Simulation summary

Compound & Space group & Functional & Result \\
\hline
Cs$_{3}$OF & P2$_{1}$/m, no. 11 & r2SCAN + spin-orbit coupling & valence spin splitting 0.00 meV; valence spin splitting coefficient α 0.00 eV Å; conduction spin splitting 0.00 meV; conduction spin splitting coefficient α 0.00 eV Å \\
SnGeO3 & R-3 & r2SCAN+rVV10 & hole mass (in the ab plane) 0.65 m_e; hole mass (along c) 0.38 m_e \\